First-principles data

Within GGA-PBE, LaNaO6Zr2 (space group Fm-3m, no. 225) is found to have a density of 5.144 g/cm3, a mean nearest-neighbour distance of 2.243 Å, a lattice parameter along the a axis of 8.285 Å and a minimum Zr–neighbor distance d_min of 2.071 Å. GeSe3Sn2 (space group P-3m1, no. 164) was studied in GGA-PBE, where its density equals 5.837 g/cm3, its mean nearest-neighbour distance equals 2.939 Å, its lattice parameter along the a axis equals 4.181 Å, its c equals 10.28 Å and its mean Se-site bond distance (CN = 6) equals 2.961 Å. anatase titanium dioxide was studied in GGA-PBEsol, where its density equals 3.896 g/cm3, its mean nearest-neighbour distance equals 1.930 Å, its lattice parameter along the a axis equals 3.773 Å, its c equals 9.564 Å and its minimum Ti–neighbor distance d_min equals 1.930 Å. Measurements on TiO2 (I41/amd) find a density of 3.9 g/cm³ (anatase, theoretical density) and a = 3.785, c = 9.514 Å (anatase). Within GGA-PBE, ordered Ga0.5Al0.5As (space group F-43m, no. 216) is found to have a density of 4.303 g/cm3, a mean nearest-neighbour distance of 2.487 Å and a lattice parameter along the a axis of 11.50 Å.